Calculated properties

Compound, Case, Functional, Remark, Result
hydrogen-covered InN(0001), "reaction H* + H* → H2(g) (recombinative desorption) at two neighbouring top atoms (In-H and In-H), H on three top atoms in four, 1.30 nm² cell", r²SCAN+rVV10, -, zero-point correction to the activation barrier -0.06 eV; zero-point correction to the reaction energy (to the separated products) -0.07 eV
(0001)-oriented β-Si3N4 covered by NH2 and NH species at respective areal densities of 6.0 and 6.0 per nm², "etch step (*N)SiF3 + HCl(g) + NH3(g) → *NH + NH3(g) + SiClF3(g) (HCl breaking the last Si-N back bond, with NH3 as the proton's relay; once the site has reacted with 2 HF), 1.50 nm² cell", r²SCAN+rVV10, a proton is already shared or passed in the adsorbed state, zero-point correction to the activation barrier (from the adsorbed state) -0.03 eV; zero-point correction to the co-adsorption energy of both molecules before reaction 0.26 eV
hydrogen-covered GaN(000-1), "reaction SiH2Cl2(g) + H* → SiH2Cl* + HCl(g) (exchange with a surface group; the molecule's Cl atom bonds to the surface group's H atom, and the rest of the molecule stays on the surface) at a surface N atom, H on three top atoms in four, 1.05 nm² cell", r²SCAN+rVV10, the saddle covers only part of the step, zero-point correction to the activation barrier (from the adsorbed state) -0.02 eV; zero-point correction to the transition-state energy (relative to the separated reactants) 0.03 eV
"H-covered GaN(0001), with one Sc atom in the nearest like top site that isn't bonded to the site", "reaction H* + H* → H2(g) (recombinative desorption) at two neighbouring top atoms (Ga-H and Ga-H), H on three top atoms in four, 1.05 nm² cell", r²SCAN+rVV10, the saddle may be that of another motion, zero-point correction to the activation barrier (from an intermediate) -0.04 eV
Ge(100)-2×1 with both atoms of every dimer capped by a single H, "reaction Ge-H* + BCl3 → Ge-Cl* + BHCl2 (ligand's swap with surface hydrogen), 1.28 nm² cell", r²SCAN+rVV10, -, zero-point correction to the activation barrier (from the adsorbed state) 0.03 eV; zero-point correction to the transition-state energy (relative to the separated reactants) 0.04 eV; zero-point correction to the adsorption energy before reaction 0.01 eV; zero-point correction to the reaction energy (from the separated reactants to the separated products) 0.03 eV
Si(111) surface with all other surface sites capped by H, "reaction Si3H8(g) → Si2H5* + SiH3* (dissociative adsorption) at two neighbouring top atoms (bare Si and bare Si), 1.15 nm² cell", r²SCAN+rVV10, -, zero-point correction to the activation barrier (from the adsorbed state) -0.04 eV; zero-point correction to the transition-state energy (relative to the separated reactants) -0.03 eV; zero-point correction to the adsorption energy before reaction 0.01 eV; zero-point correction to the reaction energy (from the separated reactants to the product) 0.05 eV
amorphous InGaZnO4 with a surface OH concentration of 6.9 per nm², "reaction O-H* + Ta(NMe2)5 → O-Ta(NMe2)4* + HNMe2 (first ligand exchange), 1.16 nm² cell", r²SCAN+rVV10, crowded by its periodic images; one patch of a glass that a learned potential made; the saddle may be that of another motion, zero-point correction to the activation barrier (from an intermediate) 0.02 eV; zero-point correction to the transition-state energy (relative to the separated reactants) 0.02 eV
(2×1) Si0.5Ge0.5(100) with one fluorine atom chemisorbed on each atom of the surface dimers, "etch step F2(g) → F (on a further Ge and a further Si) + F (on the site's neighbour Si), with the surface's Ge-Si parted (the first reaction of F2 near the Ge-Si dimer bond of (*Ge)(*Si)(*SiF)GeF), at a site with one Ge that starts bonded to F at 1.75, Si at 2.40, Si at 2.47 and Ge at 2.44 Å, 1.22 nm² cell", r²SCAN+rVV10, one random arrangement of the alloy; the saddle may be that of another motion, zero-point correction to the activation barrier (from the adsorbed state) -0.01 eV; zero-point correction to the transition-state energy (relative to the separated reactants) 0.01 eV
(101) surface of α-cristobalite SiO2 with 4.9 Q³ silanols per nm², "reaction O-Ge(OMe)3* + Se(SiMe3)2 → O-Ge(OMe)2(Se(SiMe3))* + SiMe3(OMe) (ligand swap with a co-reactant; following O-H* + Ge(OMe)4 → O-Ge(OMe)3* + MeOH; the grafted Ge is bonded to one O of the surface), 1.63 nm² cell", r²SCAN+rVV10, -, zero-point correction to the activation barrier (from the adsorbed state) -0.01 eV; zero-point correction to the transition-state energy (relative to the separated reactants) -0.02 eV; zero-point correction to the adsorption energy before reaction -0.01 eV; zero-point correction to the reaction energy (from the separated reactants to the separated products) 0.01 eV
otherwise clean AlAs(110), "reaction C2H5* + H* → C2H6(g) (recombinative desorption) at two bonded surface atoms (Al-C2H5 and As-H), 1.36 nm² cell", r²SCAN+rVV10, -, zero-point correction to the activation barrier -0.06 eV; zero-point correction to the reaction energy (to the separated products) 0.07 eV
LiF(100), "ligand transfer F* + Si(CH3)3(OCH3) → OCH3* + SiF(CH3)3, which hands OCH3 to a top Li atom (originally bonded to 5 F), 1.18 nm² cell", r²SCAN+rVV10, -, zero-point correction to the activation barrier (from the adsorbed state) 0.01 eV; zero-point correction to the transition-state energy (relative to the separated reactants) 0.00 eV; zero-point correction to the adsorption energy before reaction -0.01 eV
"TiN(111), with a full layer of NH in the places of the next N", "reaction N-H* + Ta(NMe2)5 → N-Ta(NMe2)4* + HNMe2 (first ligand exchange), 0.93 nm² cell", r²SCAN+rVV10, crowded by its periodic images, zero-point correction to the activation barrier (from the adsorbed state) 0.03 eV; zero-point correction to the transition-state energy (relative to the separated reactants) 0.02 eV
rutile GeO2(110) covered by 5.6 terminal F and 5.6 bridging F atoms per nm², "etch step *GeF2 + *O + HF(g) + H2O(g) → *GeF2-F + *O-H + H2O(g) (HF splitting its H-F bond over GeF2 and O, with H2O as the proton's relay), at a site with one Ge that starts bonded to O at 1.84, O at 1.84, O at 1.86, O at 1.86, F at 1.92 and F at 1.92 Å, 1.07 nm² cell", r²SCAN+rVV10, other bonds change too; sensitive to the slab's thickness; the saddle covers only part of the step, zero-point correction to the activation barrier (from the adsorbed state) 0.00 eV; zero-point correction to the transition-state energy (relative to the separated reactants) 0.16 eV
fivefold-coordinated site on the α-AlF3 (01-12) surface, "ligand transfer F* + AlH(CH3)2 → H* + AlF(CH3)2, which hands H to a top Al atom (originally bonded to 5 F), 1.92 nm² cell", r²SCAN+rVV10, the saddle may be that of another motion, zero-point correction to the activation barrier (from the adsorbed state) 0.00 eV; zero-point correction to the transition-state energy (relative to the separated reactants) 0.07 eV
"4H-SiC(000-1), with one H on each top C atom", "etch step (*Si)3CH + O(g) → (*Si)3C• + OH(g) (O• taking H), 0.98 nm² cell", r²SCAN+rVV10, "on the hexagonally stacked one of this polytype's two terraces; the gas has taken charge in one state, which semilocal DFT tends to put too low", zero-point correction to the activation barrier (from the adsorbed state) -0.08 eV; zero-point correction to the adsorption energy before reaction 0 eV
"AlN(10-10), with one NH2 on each top Al and one H on each top N", "reaction N-AlEt2* + NH2 → N-AlEt(CH2CH2)* + NH3 (hydrogen abstraction by a radical; following N-H* + AlEt3 → N-AlEt2* + C2H6; the grafted Al is bonded to one N and one NH2 of the surface), 0.93 nm² cell", r²SCAN+rVV10, -, zero-point correction to the activation barrier (from the adsorbed state) -0.09 eV; zero-point correction to the transition-state energy (relative to the separated reactants) -0.02 eV; zero-point correction to the reaction energy (from the separated reactants to the separated products) 0.03 eV
clean GaAs (111)B substrate with the (2×2) surface structure, "reaction HCl(g) → Cl* + H* (dissociative adsorption) at two atoms of one trimer (bare As and bare As), 1.66 nm² cell", r²SCAN+rVV10, -, zero-point correction to the activation barrier (from the adsorbed state) -0.03 eV; zero-point correction to the transition-state energy (relative to the separated reactants) 0.00 eV; zero-point correction to the adsorption energy before reaction 0.03 eV; zero-point correction to the reaction energy (from the separated reactants to the product) 0.03 eV
clean InAs(001)(2×4)-β2, "reaction Ga(C2H5)3(g) → Ga(C2H5)2* + C2H5* (dissociative adsorption) at the two atoms of one dimer (bare As and bare As), the dimer is a top one, 2.96 nm² cell", r²SCAN+rVV10, -, zero-point correction to the activation barrier (from the adsorbed state) -0.01 eV; zero-point correction to the transition-state energy (relative to the separated reactants) -0.01 eV; zero-point correction to the adsorption energy before reaction 0.00 eV; zero-point correction to the reaction energy (from the separated reactants to the product) 0.04 eV
Ni(111) whose terrace holds 1.2 F atoms per nm², "etch step *Ni + *F → NiF(g) (the Ni is an adatom, and takes F from the terrace), 0.83 nm² cell", r²SCAN+rVV10, -, zero-point correction to the activation barrier -0.02 eV
"fluorinated β-Ga2O3(010), with 11.6 F per nm²", "ligand transfer F* + Si(CH3)3(NMe2) → NMe2* + SiF(CH3)3, which hands NMe2 to a top Ga atom (originally bonded to 3 F and 2 O), 1.37 nm² cell", r²SCAN+rVV10, "the surface is metastable, as it has a lower form", zero-point correction to the activation barrier (from the adsorbed state) -0.01 eV; zero-point correction to the transition-state energy (relative to the separated reactants) -0.01 eV; zero-point correction to the adsorption energy before reaction 0.01 eV; zero-point correction to the reaction energy (from the separated reactants to the separated products) 0.01 eV
wurtzite-phase ZnO(0001) ALD starting surface with 5.6 bridging hydroxyls (OH) per nm², "reaction O-In(NMe2)2* + H2O → O-In(NMe2)(OH)* + HNMe2 (co-reactant's ligand exchange; following O-H* + In(NMe2)3 → O-In(NMe2)2* + HNMe2; the grafted In is bonded to one O and one OH of the surface), 1.08 nm² cell", r²SCAN+rVV10, the polar slab has an unscreened field; the reference surface relaxed to a lower form, zero-point correction to the activation barrier (from an intermediate) -0.02 eV; zero-point correction to the transition-state energy (relative to the separated reactants) 0.09 eV; zero-point correction to the adsorption energy before reaction 0.15 eV; zero-point correction to the reaction energy (from the separated reactants to the separated products) 0.13 eV
bare Pt(111), "reaction WCl4* → WCl3* + Cl* (further dissociation; following WCl5 → WCl4* + Cl*; the grafted W is bonded to three Pt of the surface), 1.07 nm² cell", r²SCAN+rVV10, its electronic state is in doubt, zero-point correction to the activation barrier -0.01 eV; zero-point correction to the reaction energy 0.00 eV
Al(111) clean surface, "reaction BH3 → BH2* + H* (dissociative adsorption), 1.10 nm² cell", r²SCAN+rVV10, -, zero-point correction to the activation barrier (from the adsorbed state) -0.15 eV; zero-point correction to the transition-state energy (relative to the separated reactants) -0.08 eV; zero-point correction to the adsorption energy before reaction 0.07 eV; zero-point correction to the reaction energy (from the separated reactants to the product) -0.05 eV
amorphous HfO2 with 6.7 F per nm², "ligand transfer F* + AlCl3 → Cl* + AlFCl2, which hands Cl to a top Hf atom (originally bonded to 5 F and 1 O), 1.19 nm² cell", r²SCAN+rVV10, "one patch of a glass that a learned potential made; the saddle may be that of another motion; the surface is metastable, as it has a lower form", zero-point correction to the activation barrier (from the adsorbed state) -0.01 eV; zero-point correction to the transition-state energy (relative to the separated reactants) 0.04 eV